{"formula": "antimonselite (Sb2Se3)", "case": "N_i", "xc": "r2SCAN+rVV10", "Bader charge of the N atom (defect charge +3) [e]": -1.05, "Bader charge of the N atom (defect charge -1) [e]": -1.32, "Bader charge of the N atom (defect charge -3) [e]": -1.56}
{"formula": "h-BN", "sg": "P63/mmc, no. 194", "case": "N_B-Mg_B, at the measured lattice, charge 0, C1 symmetry, atom: the defect's N, with 3 N as neighbours", "xc": "DFT (PBEsol)", "single-atom (Einstein) wavenumber (stiffest axis, with all other atoms held) [cm-1]": 1105}
{"formula": "clean (0001) surface of hexagonal La2O3", "case": "F atom (bonded to C; one of 5 alike) of intact adsorbed hexafluoroacetylacetone (enol), areal coverage of 0.83 per square nanometer", "xc": "r2SCAN on r2SCAN+rVV10 geometries", "remark": "a little less sure, as it converged slowly", "Bader charge of F (with the core hole, counting its charge) [e]": 0.06, "adsorbate's gain of Bader electrons with the core hole (which overstates the charge transfer)": 0.12}
{"formula": "monoclinic HfO2", "sg": "P21/c", "case": "Ba on Hf's site next to C on O's site, charge +2, on the O site with 3 Hf at 2.04 to 2.14 Å", "xc": "DFT (r2SCAN)", "Bader charge of O (one atom 2.7 Å from the defect's centre, the higher in value of 2 sorts there) [e]": -1.28, "Bader charge of O (one atom 2.8 Å from the defect's centre) [e]": -1.28, "Bader charge of O (one atom 2.9 Å from the defect's centre) [e]": -1.31, "Bader charge of O (one atom 3.0 Å from the defect's centre) [e]": -1.33, "Bader charge of Hf (one atom 3.4 Å from the defect's centre) [e]": 2.60, "Bader charge of O (one atom 3.4 Å from the defect's centre) [e]": -1.35}